Simulation summary

- Rb₂Ba₂US₆ (space group C2/m): r²SCAN+rVV10 shifted to the HSE06 gap refractive index at long wavelengths 2.09, electronic permittivity 4.36, refractive index at 589 nm 2.25, birefringence at long wavelengths 0.113, birefringence at 589 nm 0.165, onset of direct absorption at 1 per μm 2.76 eV
- BiMgSe2I (space group C2/m): r²SCAN shifted to the HSE06 gap with spin–orbit coupling refractive index at long wavelengths 2.99, electronic permittivity 8.93, refractive index at 589 nm 3.59, birefringence at long wavelengths 0.346, birefringence at 589 nm 0.620, onset of direct absorption at 1 per μm 1.79 eV
- NaLuPo2 (space group R-3m): r²SCAN+rVV10 shifted to the HSE06 gap refractive index at long wavelengths 2.89, electronic permittivity 8.37, refractive index at 589 nm 3.57, birefringence at long wavelengths 0.233, birefringence at 589 nm 0.665, onset of direct absorption at 1 per μm 2.23 eV
- Li₇Nb₈O₂₄ (space group P1): r²SCAN shifted to the HSE06 gap refractive index at long wavelengths 2.20, electronic permittivity 4.82, refractive index at 589 nm 2.34, birefringence at long wavelengths 0.139, birefringence at 589 nm 0.274, onset of direct absorption at 1 per μm 2.27 eV
- Ba5(BO3)3Br (space group C2221): r²SCAN shifted to the HSE06 gap refractive index at long wavelengths 1.76, electronic permittivity 3.08, refractive index at 589 nm 1.78, birefringence at long wavelengths 0.007, birefringence at 589 nm 0.007, Abbe number 51
- K₃Tl₃ZrO₈ (space group R3̄m): r²SCAN shifted to the HSE06 gap refractive index at long wavelengths 2.03, electronic permittivity 4.13, refractive index at 589 nm 2.13, birefringence at long wavelengths 0.199, birefringence at 589 nm 0.251, onset of direct absorption at 1 per μm 2.85 eV
- K2NaTlP2 (space group Ibam): r²SCAN+rVV10 shifted to the HSE06 gap refractive index at long wavelengths 2.75, electronic permittivity 7.54, refractive index at 589 nm 3.51, birefringence at long wavelengths 0.216, birefringence at 589 nm 0.216, onset of direct absorption at 1 per μm 1.59 eV
- NaBi₂PaS₆ (space group R3): r²SCAN+rVV10 shifted to the HSE06 gap refractive index at long wavelengths 2.82, electronic permittivity 7.94, refractive index at 589 nm 3.16, birefringence at long wavelengths 0.045, birefringence at 589 nm 0.048, onset of direct absorption at 1 per μm 2.66 eV
- AuAlSe₂ (space group Ibam): r²SCAN+rVV10 shifted to the HSE06 gap refractive index at long wavelengths 2.64, electronic permittivity 6.98, refractive index at 589 nm 2.90, birefringence at long wavelengths 0.206, birefringence at 589 nm 0.429, onset of direct absorption at 1 per μm 2.28 eV
- Sr₄N₂AtBr (space group R3̄m): r²SCAN+rVV10 shifted to the HSE06 gap refractive index at long wavelengths 2.23, electronic permittivity 4.97, refractive index at 589 nm 2.38, birefringence at long wavelengths 0.040, birefringence at 589 nm 0.043, Abbe number 8.9
- Ba₃SiI₂ (space group Fddd): r²SCAN+rVV10 shifted to the HSE06 gap refractive index at long wavelengths 2.95, electronic permittivity 8.68, refractive index at 589 nm 2.46, birefringence at long wavelengths 0.075, birefringence at 589 nm 0.274, onset of direct absorption at 1 per μm 0.71 eV
- Cs₄Mg₃F₁₀ (space group Cmce): r²SCAN shifted to the HSE06 gap refractive index at long wavelengths 1.48, electronic permittivity 2.19, refractive index at 589 nm 1.49, birefringence at long wavelengths 0.003, birefringence at 589 nm 0.003, Abbe number 93
- C12H12BiBr3N2 (space group P-1): r²SCAN shifted to the HSE06 gap with spin–orbit coupling refractive index at long wavelengths 1.92, electronic permittivity 3.68, refractive index at 589 nm 2.00, birefringence at long wavelengths 0.208, birefringence at 589 nm 0.225, Abbe number 14
- TiRuOsSi (space group F4̄3m): r²SCAN shifted to the HSE06 gap refractive index at long wavelengths 4.38, electronic permittivity 19.2, refractive index at 589 nm 5.17, onset of direct absorption at 1 per μm 1.91 eV, theoretical onset above band gap 1.19 eV, onset of direct absorption at 10 per μm 2.51 eV
- Zn₃In₂O₆ (space group P1): r²SCAN shifted to the HSE06 gap refractive index at long wavelengths 1.97, electronic permittivity 3.88, refractive index at 589 nm 2.07, birefringence at long wavelengths 0.029, birefringence at 589 nm 0.038, onset of direct absorption at 1 per μm 2.47 eV
- KScCr₂O₈ (space group P3̄m1): r²SCAN shifted to the HSE06 gap refractive index at long wavelengths 1.98, electronic permittivity 3.91, refractive index at 589 nm 2.07, birefringence at long wavelengths 0.021, birefringence at 589 nm 0.013, Abbe number 15
- Sr₃O(CO₄) (space group I4/mcm): r²SCAN shifted to the HSE06 gap refractive index at long wavelengths 1.79, electronic permittivity 3.20, refractive index at 589 nm 1.81, birefringence at long wavelengths 0.001, birefringence at 589 nm 0.001, Abbe number 60
- KBaI2Br (space group Cmcm): r²SCAN+rVV10 shifted to the HSE06 gap refractive index at long wavelengths 1.80, electronic permittivity 3.25, refractive index at 589 nm 1.85, birefringence at long wavelengths 0.040, birefringence at 589 nm 0.047, Abbe number 27
- La₂H₂TeS (space group P3̄m1): r²SCAN shifted to the HSE06 gap refractive index at long wavelengths 2.71, electronic permittivity 7.36, refractive index at 589 nm 2.95, birefringence at long wavelengths 0.033, birefringence at 589 nm 0.041, onset of direct absorption at 1 per μm 2.55 eV
- alpha-quartz silica: r²SCAN shifted to the HSE06 gap refractive index at long wavelengths 1.52, electronic permittivity 2.32, refractive index at 589 nm 1.53, birefringence at long wavelengths 0.003, birefringence at 589 nm 0.003, Abbe number 93 [experimental value: refractive index = 1.547 (quartz, at 589 nm, mean over directions), electronic permittivity = 2.4 (α-quartz), size of the birefringence = 0.009 (quartz, approximate value)]
- Zn₂Sn₂SbAs₃ (space group C2): r²SCAN+rVV10 shifted to the HSE06 gap refractive index at long wavelengths 3.71, electronic permittivity 13.8, refractive index at 589 nm 4.51, birefringence at long wavelengths 0.222, birefringence at 589 nm 0.388, onset of direct absorption at 1 per μm 0.65 eV
- lanthanum hafnium oxynitride (LaHfO₂N) (space group I2₁2₁2₁): r²SCAN shifted to the HSE06 gap refractive index at long wavelengths 2.32, electronic permittivity 5.39, refractive index at 589 nm 2.40, birefringence at long wavelengths 0.127, birefringence at 589 nm 0.151, Abbe number 24
- KCdPuBr6 (space group P-31c): r²SCAN+rVV10 shifted to the HSE06 gap refractive index at long wavelengths 1.73, electronic permittivity 3.00, refractive index at 589 nm 1.76, birefringence at long wavelengths 0.028, birefringence at 589 nm 0.032, Abbe number 40
- Sr₂SiS₄ (space group Pnma): r²SCAN shifted to the HSE06 gap refractive index at long wavelengths 2.17, electronic permittivity 4.69, refractive index at 589 nm 2.24, birefringence at long wavelengths 0.063, birefringence at 589 nm 0.070, Abbe number 21
- Na₃Ac₃US₈ (space group R3̄m): r²SCAN+rVV10 shifted to the HSE06 gap refractive index at long wavelengths 2.06, electronic permittivity 4.25, refractive index at 589 nm 2.13, birefringence at long wavelengths 0.145, birefringence at 589 nm 0.175, onset of direct absorption at 1 per μm 2.74 eV
- NbSiO₄ (space group I4₁/amd): r²SCAN shifted to the HSE06 gap refractive index at long wavelengths 2.02, electronic permittivity 4.09, refractive index at 589 nm 2.10, birefringence at long wavelengths 0.119, birefringence at 589 nm 0.110, onset of direct absorption at 1 per μm 2.62 eV
- Rb5AgPoO2 (space group P4/mmm): r²SCAN+rVV10 shifted to the HSE06 gap refractive index at long wavelengths 1.87, electronic permittivity 3.51, refractive index at 589 nm 1.98, birefringence at long wavelengths 0.092, birefringence at 589 nm 0.127, onset of direct absorption at 1 per μm 2.86 eV
- wurtzite-stannite copper cadmium tin sulfide: r²SCAN shifted to the HSE06 gap refractive index at long wavelengths 2.78, electronic permittivity 7.72, refractive index at 589 nm 2.92, birefringence at long wavelengths 0.158, birefringence at 589 nm 0.207, onset of direct absorption at 1 per μm 1.16 eV
- BiFeVO₅ (space group P1̄): r²SCAN+U shifted to the HSE06 gap refractive index at long wavelengths 2.25, electronic permittivity 5.05, refractive index at 589 nm 2.40, birefringence at long wavelengths 0.085, birefringence at 589 nm 0.136, onset of direct absorption at 1 per μm 2.26 eV
- Ca3CeNp2N6 (space group C2/m): r²SCAN shifted to the HSE06 gap refractive index at long wavelengths 2.95, electronic permittivity 8.69, refractive index at 589 nm 2.66, birefringence at long wavelengths 0.458, birefringence at 589 nm 0.256, onset of direct absorption at 1 per μm 1.36 eV
- magnesium boron nitride (Mg₃BN₃) (space group P4/mmm): r²SCAN shifted to the HSE06 gap refractive index at long wavelengths 2.11, electronic permittivity 4.44, refractive index at 589 nm 2.19, birefringence at long wavelengths 0.259, birefringence at 589 nm 0.317, onset of direct absorption at 1 per μm 1.55 eV
- Sr₂Ga₂F₁₀·H₂O (space group Cmce): r²SCAN shifted to the HSE06 gap refractive index at long wavelengths 1.47, electronic permittivity 2.15, refractive index at 589 nm 1.47, birefringence at long wavelengths 0.019, birefringence at 589 nm 0.019, Abbe number 110